Simulation summary

According to HISS, a Si dangling-bond site (backing atoms Si, Si, O) with incorporated sulfur in the vicinity of the interface of HfO2 with (001)-oriented Si (at a depth of 0.5 Å in Si, measured from interface 1 between its upper (001) face and HfO2) (remark: one site in one model; the site was built around H, so may be tight; a lower structure may be missing; the passivant also bonds to other atoms; not checked against measurements) has a passivation reaction energy (negative if exothermic) exchanging atoms with orthorhombic S8 (Fermi level at mid-gap of Si) of -1.43 eV and a passivation reaction energy (negative if exothermic) from H2S, releasing H2 (Fermi level at mid-gap of Si) of -0.93 eV. According to HSE06, an O vacancy with added S near the interface of amorphous Al2O3 on β-Ga2O3(-201) (at a depth of 1.1 Å in amorphous Al2O3 from interface 1) (remark: one site in one model; a lower structure may be missing; the passivant doesn't stay bonded at the defect; includes a wider rearrangement of the stack; its depth differs with its charge; not checked against measurements) has a passivation reaction energy (negative if exothermic) exchanging atoms with orthorhombic S8 (Fermi level at mid-gap of β-Ga2O3) of 0.64 eV and a passivation reaction energy (negative if exothermic) from H2S, releasing H2 (Fermi level at mid-gap of β-Ga2O3) of 1.06 eV.